Computed values

LaPdIn₄Ga₂ in P4/mmm, no. 123 by BEEF-vdW => density of states within about 0.4 eV of the Fermi energy 0.347 states/eV per atom